MgAl₂GeN₄ (space group #121) by r2SCAN-L (remark: doubtful) → harmonic mean of the directional hole effective masses 0.760 m0
Cd₄HgS₂Se₃ (space group #8) by PBEsol → harmonic mean of the directional hole effective masses 0.113 m0
Ca₄Bi₄O₈ICl₃ (space group #8) by PBEsol → harmonic mean of the directional hole effective masses 1.679 m0
Cs₂BaSn₂S₄ (space group #12) by r²SCAN → harmonic mean of the directional hole effective masses 0.639 m0
SnGeSi₅C (space group #82) by r²SCAN → harmonic mean of the directional hole effective masses 0.310 m0, Voigt–Reuss–Hill shear modulus 74.33 GPa, Young's modulus E in the Hill approximation 179.8 GPa, second-order elastic constant C11 179.2 GPa, second-order elastic constant C12 64.57 GPa, second-order elastic constant C13 68.58 GPa
SrGe₂I₅Br (space group #8) by HLE16 (remark: doubtful) → harmonic mean of the directional hole effective masses 1.773 m0
Cu₂InAlTe₄ (space group #121) by PBEsol → harmonic mean of the directional hole effective masses 0.121 m0, Voigt–Reuss–Hill shear modulus 23.01 GPa, Young's modulus E in the Hill approximation 60.52 GPa, second-order elastic constant C11 73.19 GPa, second-order elastic constant C12 44.95 GPa
ZrBrCl (space group #11) by rVV10 (remark: doubtful: the gap is so narrow that the bands may be inverted) → harmonic mean of the directional hole effective masses 0.866 m0
CdZn2STeSe (space group Cm) by GLLB-SC → harmonic mean of the directional hole effective masses 0.270 m0
Rb₂K₂Zn₂SiGe (space group #38) by PBEsol → harmonic mean of the directional hole effective masses 1.106 m0, Voigt–Reuss–Hill shear modulus 8.14 GPa, Young's modulus E in the Hill approximation 21.09 GPa, Γ-point frequency of the computational cell's topmost phonon branch 330.3 cm⁻¹, excess enthalpy over a mechanical mixture of Amm2 RbKZnGe and Amm2 RbKZnSi 0.019 meV/atom, VRH Poisson's ratio 0.295
Rb₂SrZn₂Se₄ (space group #12) by r²SCAN → harmonic mean of the directional hole effective masses 0.845 m0
RbKMgH₄ (space group #107) by PBEsol+D3(BJ) (remark: doubtful) → harmonic mean of the directional hole effective masses 1.419 m0
InSnI₃ (space group #148) by r²SCAN → harmonic mean of the directional hole effective masses 0.378 m0
Mg₄Cd₆Se₃STe₆ (space group #5) by PBEsol → harmonic mean of the directional hole effective masses 0.298 m0, excess enthalpy over a mechanical mixture of I4̄m2 Mg₂Cd₃Se₂Te₃ and I4̄m2 Mg₂Cd₃S₂Te₃ 0.407 meV/atom
YLuF₆ (space group #225) by PBEsol (remark: doubtful) → harmonic mean of the directional hole effective masses 4.308 m0
Cs₆GaBAs₄ (space group #5) by PBEsol (remark: doubtful) → harmonic mean of the directional hole effective masses 2.114 m0
GeSiO₄ (space group #9) by PBEsol (remark: doubtful) → harmonic mean of the directional hole effective masses 7.115 m0
CsRb4Br5 (space group Immm) by r2SCAN+D4+SOC → harmonic mean of the directional hole effective masses 1.527 m0
AgNCS (space group #11) by LDA (remark: doubtful) → harmonic mean of the directional hole effective masses 0.665 m0
Sr₂LaTaO₆ (space group #12) by WC → harmonic mean of the directional hole effective masses 2.961 m0
SnTeS₄ (space group #12), two-dimensional (2D) nanosheet, 5-layer by r2SCAN+D3(BJ)-ATM+SOC → harmonic mean of the directional hole effective masses 0.504 m0
Sb4SeTe5 (space group P2/m) by HLE16 → harmonic mean of the directional hole effective masses 0.163 m0, median photon energy of the optical transitions 1.986 eV
HfZr₃Se₄H₈ (space group #160) by r²SCAN → harmonic mean of the directional hole effective masses 6.639 m0, excess enthalpy over a mechanical mixture of R3m HfSeH₂ and R3m ZrSeH₂ -0.395 meV/atom
CsHgBrI₂ (space group #11) by PBEsol (remark: doubtful) → harmonic mean of the directional hole effective masses 1.367 m0
Cs2Rb4Au6SbAs3 (space group Pm) by r²SCAN (remark: doubtful) → harmonic mean of the directional hole effective masses 0.596 m0
Al₄S₄TeSe (space group #8) by r2SCAN+D3(BJ) → harmonic mean of the directional hole effective masses 0.396 m0, Voigt–Reuss–Hill shear modulus 19.37 GPa, Young's modulus E in the Hill approximation 48.13 GPa, excess enthalpy over a mechanical mixture of C2/m Al₂S₂Se and C2/m Al₂S₂Te 4.693 meV/atom, VRH Poisson's ratio 0.242
Hf₂ZrPd₄As₄ (space group #121) by r²SCAN → harmonic mean of the directional hole effective masses 0.268 m0
Hf4PdPtNi2Si4 (space group Pm) by PBEsol → harmonic mean of the directional hole effective masses 0.710 m0, Voigt–Reuss–Hill shear modulus 76.68 GPa, Young's modulus E in the Hill approximation 199.2 GPa, Γ-point frequency of the computational cell's topmost phonon branch 329.9 cm⁻¹, excess enthalpy over a mechanical mixture of R3m Hf₂PtNiSi₂ and R3m Hf₂PdNiSi₂ 0.246 meV/atom, VRH Poisson's ratio 0.299
2H-AlN by SG4 → harmonic mean of the directional hole effective masses 0.673 m0, median photon energy of the optical transitions 8.529 eV
Hf2ZrTi2S10 (space group C2/m), sheet, 2 layers by rev-vdW-DF2 → harmonic mean of the directional hole effective masses 0.218 m0
Ca₂CrNbO₆ (space group #14) by r2SCAN+rVV10 (remark: not the ground state; doubtful) → harmonic mean of the directional hole effective masses 3.886 m0
Sr₂Pb₄TeSe₅ (space group #12) by HISS → harmonic mean of the directional hole effective masses 0.278 m0, excess enthalpy over a mechanical mixture of P3̄m1 SrPb₂Te₃ and P3̄m1 SrPb₂Se₃ -2.393 meV/atom